Computed values

monoclinic HfTa₄NbN₆ (Cm) was studied in PBE (remark: doubtful: the cell and its end members may not have kept one structure), where its energy of mixing from HfNb5N6 and HfTa5N6 in the C2/m structure equals -9.652 meV/atom.